freestanding (110)-oriented monoclinic Hf₀.₅Zr₀.₅O₂ (P21/c) thin film with a thickness of 8 cation layers, alternating Hf/Zr planes, 3 extra O in peroxide form per face per 38 Å² cell / r2SCAN+rVV10 (remark: not checked against measurements) / interlayer separation Δz between cation planes 7 and 8 (plane 1 on the higher-vacuum-level side) 1.380 Å